First-principles data

ordered MgS₀.₅Te₀.₅ (P3m1, no. 156)
functional: PET-OMAD-S (machine-learned potential)
shear modulus (VRH average): 11.15 GPa
VRH Young's modulus: 30.75 GPa
elastic constant C11: 61.51 GPa
elastic constant C12: 36.80 GPa
elastic constant C13: 31.44 GPa
elastic constant C33: 60.48 GPa

Co₃Ag₂Ru₃ (P3m1, no. 156)
functional: PET-OMat-S (machine-learned potential)
remark: not the ground state
shear modulus (VRH average): 71.48 GPa
VRH Young's modulus: 188.9 GPa
elastic constant C11: 333.2 GPa
elastic constant C12: 143.0 GPa
elastic constant C13: 93.38 GPa
elastic constant C33: 275.6 GPa

HfSn₃S₆Se₂ (C2/m, no. 12)
functional: DFT (PBEsol)
shear modulus (VRH average): 24.16 GPa
VRH Young's modulus: 59.97 GPa
polycrystalline Poisson's ratio ν (Hill average): 0.241
longitudinal sound speed in the polycrystalline material: 3.709 km s⁻¹
S-wave velocity of the polycrystalline material: 2.166 km s⁻¹

PbHg₄Te₃Se₂ (C2/m, no. 12)
functional: PET-MAD-S 1.6 (machine-learned potential)
shear modulus (VRH average): 14.61 GPa
VRH Young's modulus: 39.96 GPa
polycrystalline Poisson's ratio ν (Hill average): 0.368
longitudinal sound speed in the polycrystalline material: 2.744 km s⁻¹
S-wave velocity of the polycrystalline material: 1.255 km s⁻¹
θ_D from the mean sound velocity: 139.1 K

AlV₃O₆ (R3, no. 146)
functional: MACE-MPA-0 (machine-learned potential)
remark: not the ground state
shear modulus (VRH average): 66.33 GPa
VRH Young's modulus: 178.6 GPa
elastic constant C11: 312.4 GPa
elastic constant C12: 176.2 GPa
elastic constant C13: 136.2 GPa
elastic constant C33: 242.9 GPa

MnFe₂Pd₃ (P4/mmm, no. 123)
functional: PET-OMat-S (machine-learned potential)
remark: not the ground state
shear modulus (VRH average): 62.81 GPa
VRH Young's modulus: 160.9 GPa
elastic constant C11: 221.7 GPa
elastic constant C12: 39.19 GPa
elastic constant C13: 100.9 GPa
elastic constant C33: 179.0 GPa

TiVNb2O8 (Immm)
functional: hybrid DFT (HSE06)
shear modulus (VRH average): 109.5 GPa
VRH Young's modulus: 285.7 GPa
frequency of the highest optical mode at Γ in the computed cell: 824.1 cm^-1
largest on-site spin moment: 1.648 μ_B
polycrystalline Poisson's ratio ν (Hill average): 0.304
longitudinal sound speed in the polycrystalline material: 8.652 km s⁻¹

K₃AgC₄N₄ (R3c, no. 161)
functional: DFT (PBEsol)
shear modulus (VRH average): 4.81 GPa
VRH Young's modulus: 12.98 GPa
elastic constant C11: 18.75 GPa
elastic constant C12: 8.76 GPa
elastic constant C13: 12.29 GPa

CsRbS (R-3m)
functional: PET-OMAD-S (machine-learned potential)
shear modulus (VRH average): 5.93 GPa
VRH Young's modulus: 15.81 GPa
elastic constant C11: 22.39 GPa
elastic constant C12: 11.71 GPa
elastic constant C13: 12.71 GPa
elastic constant C33: 22.65 GPa

ordered Ge₀.₅Si₀.₅O₂ (C222₁, no. 20)
functional: DFT (r2SCAN)
shear modulus (VRH average): 30.40 GPa
VRH Young's modulus: 56.32 GPa
frequency of the highest optical mode at Γ in the computed cell: 1118 cm^-1
polycrystalline Poisson's ratio ν (Hill average): -0.074
longitudinal sound speed in the polycrystalline material: 4.230 km s⁻¹
S-wave velocity of the polycrystalline material: 3.092 km s⁻¹

NaLi₂PBr₆ (R3̄, no. 148)
functional: PET-OMat-S (machine-learned potential)
shear modulus (VRH average): 10.85 GPa
VRH Young's modulus: 26.59 GPa
elastic constant C11: 37.82 GPa
elastic constant C12: 10.57 GPa
elastic constant C13: 5.89 GPa
elastic constant C33: 27.39 GPa

Zr₆Ga₂P (P6̄2m, no. 189)
functional: PET-MAD-S 1.6 (machine-learned potential)
shear modulus (VRH average): 36.13 GPa
VRH Young's modulus: 97.45 GPa
elastic constant C11: 151.3 GPa
elastic constant C12: 73.51 GPa
elastic constant C13: 96.68 GPa
elastic constant C33: 129.1 GPa

V₂Ag₃Au₅ (Amm2, no. 38)
functional: DFT (PBEsol)
remark: doubtful
shear modulus (VRH average): 40.07 GPa
VRH Young's modulus: 110.4 GPa
largest on-site spin moment: 1.331 μ_B
polycrystalline Poisson's ratio ν (Hill average): 0.378
longitudinal sound speed in the polycrystalline material: 3.755 km s⁻¹
S-wave velocity of the polycrystalline material: 1.663 km s⁻¹

Ba₃CuN₂O (P4/mmm, no. 123)
functional: SevenNet-0 (machine-learned potential)
shear modulus (VRH average): 21.61 GPa
VRH Young's modulus: 57.37 GPa
elastic constant C11: 77.46 GPa
elastic constant C12: 40.77 GPa
elastic constant C13: 36.01 GPa
elastic constant C33: 125.8 GPa

BaAuAl₆ (P4/mmm, no. 123)
functional: PET-OMAD-S (machine-learned potential)
shear modulus (VRH average): 35.68 GPa
VRH Young's modulus: 90.70 GPa
elastic constant C11: 110.9 GPa
elastic constant C12: 33.17 GPa
elastic constant C13: 49.85 GPa
elastic constant C33: 107.9 GPa

Nb5Ti (C2/m)
functional: PET-OMAD-S (machine-learned potential)
shear modulus (VRH average): 16.17 GPa
VRH Young's modulus: 46.68 GPa
polycrystalline Poisson's ratio ν (Hill average): 0.443
longitudinal sound speed in the polycrystalline material: 4.403 km s⁻¹
S-wave velocity of the polycrystalline material: 1.406 km s⁻¹
θ_D from the mean sound velocity: 184.1 K